Simulation summary

We ran rev-vdW-DF2 on Ru(cyclo[CCHCHCHCH])(C2H5)(CO)2 adsorbed on Ru(10-11) (remark: a ligand is bound by another atom than usual; a pose with a barely broken bond is lower; some starts fell apart, so it may be short-lived) and found that its shortest Ru-Ru bond length at the adsorbate/surface interface is 2.59 Å, its closest C(ads)–Ru(surf) contact is 2.04 Å, its closest O(ads)–Ru(surf) contact is 2.37 Å, its length of the longest Ru-C bond within the adsorbed species is 2.09 Å, its d_max(C-C) within the adsorbate is 1.52 Å and its d(Ru–O) in the adsorbate is 2.26 Å.